Simulation summary

Ag1 Gd1 Mg1 [P-62m] by hybrid DFT (HSE06) (remark: not the ground state) → magnetic moment 2.7 μB/atom
La2 Ni2 Sn1 [P4/mbm] by DFT (PBEsol) (remark: without LO-TO splitting) → highest zone-center phonon 147 cm-1